PBEsol gives CsRbHgGeSe4 (space group I-4) (remark: doubtful: the cell and its end members may not have kept one structure) an energy relative to the composition-weighted average of Rb2HgGeSe4 and Cs2HgGeSe4 in their I-4 forms of 9.497 meV atom⁻¹.